crystal & functional & remark & result \\
\hline
a single Mo adatom at a close-packed step of Au(100) & r2SCAN+rVV10 & this method missed its lab check on barriers; the adatom is metastable, as it's lower once it enters or rearranges the surface & activation energy for adatom hopping along the foot of the step 0.454 eV \\
single zirconium adatom at a close-packed step of Cu(100) & RPBE & the same calculation in r2SCAN+rVV10 missed its lab check on barriers; the adatom is metastable, as it's lower once it enters or rearranges the surface & activation energy for adatom hopping along the foot of the step 0.277 eV; E$_a$ for step descent by hopping (initial state at the upper step edge) 1.204 eV; step-edge exchange barrier for downward transport, referenced to the adatom at the upper edge 0.189 eV \\